DFT results

compound & symmetry & method & result & lab value \\
\hline
La2NiO4 & I4/mmm & HSE06 & highest Ni on-site moment magnitude within atom-centered spheres 1.62 μB & La2NiO4 (phase not stated): ordered moment 1.68 μB (for Ni, neutron diffraction) \\
RaCo$_{2}$P$_{2}$ (radium cobalt phosphide) & I4/mmm, no. 139 & HSE06 & highest Co on-site moment magnitude within atom-centered spheres 0.76 μB & - \\
Ba4Os6O18Cl & I23 & HSE06 & highest Os on-site moment magnitude within atom-centered spheres 0.81 μB & - \\
KCu$_{2}$S$_{2}$O$_{10}$H$_{2}$ & C2/m, no. 12 & HSE06 & highest Cu on-site moment magnitude within atom-centered spheres 0.77 μB & - \\
RaMn(CO3)F2 & P63/m & HSE06 & highest Mn on-site moment magnitude within atom-centered spheres 4.17 μB & - \\
Tl$_{6}$VBr$_{8}$ (thallium vanadium bromide) & Fm$\bar{3}$m, no. 225 & HSE06 & highest V on-site moment magnitude within atom-centered spheres 2.63 μB & - \\
Ba$_{2}$NiF$_{6}$ (barium nickel fluoride) & Cmce, no. 64 & HSE06 & highest Ni on-site moment magnitude within atom-centered spheres 1.72 μB & Ba2NiF6 (tetragonal, I4/mmm): ordered moment 1.9 μB (for Ni, 4.2 K) \\
CrGe$_{2}$F$_{6}$ & C2/c, no. 15 & HSE06 & highest Cr on-site moment magnitude within atom-centered spheres 3.12 μB & - \\
Sr2CaNbO6 & C2/m & HSE06 & highest O on-site moment magnitude within atom-centered spheres 0.26 μB & - \\
FeHfF$_{6}$ (iron hafnium fluoride) & Immm, no. 71 & HSE06 & highest Fe on-site moment magnitude within atom-centered spheres 3.51 μB & - \\
Ag$_{3}$VF$_{8}$ (silver vanadium fluoride) & C222, no. 21 & HSE06 & highest V on-site moment magnitude within atom-centered spheres 0.57 μB; highest Ag on-site moment magnitude within atom-centered spheres 0.39 μB & - \\
InVF$_{6}$ (indium vanadium fluoride) & P$\bar{3}$1c, no. 163 & HSE06 & highest V on-site moment magnitude within atom-centered spheres 1.56 μB & - \\
YNb4S8 & P63/mmc & HSE06 & highest Nb on-site moment magnitude within atom-centered spheres 0.15 μB & - \\
Cs$_{6}$Mn$_{3}$Cl$_{14}$ (cesium manganese chloride) & P3, no. 143 & HSE06 & highest Mn on-site moment magnitude within atom-centered spheres 4.33 μB & - \\
AuAgBr$_{2}$F$_{3}$ & P$\bar{1}$, no. 2 & HSE06 & highest Ag on-site moment magnitude within atom-centered spheres 0.42 μB & - \\
CrF3 & P4/mbm & HSE06 & highest Cr on-site moment magnitude within atom-centered spheres 2.42 μB & CrF3 (R-3c): ordered moment 3 μB (for Cr, 4.2 K) \\